Computed values

At the DFT (PBEsol) level, the neutral Mn vacancy (site 2 of 2) in CrMn3S6 (R-3) (30-atom cell, chemical potentials of the pure elements) shows an E_f of 1.94 eV.

At the HSE06 hybrid DFT level, Ta4VMn5 (P4/mmm) shows a near-Fermi-level density of states (DOS, window half-width ≈ 0.2 eV) of 0.182 states/eV per atom.

At the PET-MAD-S 1.6+D3(BJ) (machine-learned potential) level, As substituting for S (site 5 of 10) in W4MoS10 (R3m) (1 in 30) shows a substitution energy E_sub of 1.49 eV.

At the r2SCAN meta-GGA level, BaCu (R-3m) shows a V/N of 35.9 Å^3/atom.

According to DFT (PBEsol), a (100)-oriented LaFeCN surface (P4/nmm) (thickness t = 3.6 Å) (remark: doubtful) has a near-Fermi-level density of states (DOS, window half-width ≈ 0.2 eV) of 0.591 states/eV per atom.

According to DFT-LDA, a 2D sheet of AuGaBrI3 (P1) (number of layers: 1) (remark: doubtful) has an ionization energy of 6.47 eV.

At the r2SCAN meta-GGA level, the neutral Se vacancy (site 4 of 4) in TiZr2TaSe8 (C2/m) (24-atom cell, chemical potentials of the pure elements) (remark: doubtful: it includes the strain energy of another functional's geometry) shows an E_f of 3.46 eV.

According to r2SCAN meta-GGA, a neutral H interstitial in CdSn5Te6 (C2/m) (36-atom cell) has a calculated HOMO-LUMO gap of 0.000 eV.